Calculated properties

| Formula | Space group | System | Theory | Density of states N(E) averaged over approximately E$_F$ ± 0.4 eV [states/eV per atom] |
|---|---|---|---|---|
| Sn$_3$CGe$_2$ | P$\bar{4}$m2, #115 | +1.5% [001] uniaxial strain, lateral dimensions fixed | TASK | 0.094 |
| intermetallic V$_6$MnCo | Cmmm, #65 | pressurized to 2.5 GPa | HISS | 0.643 |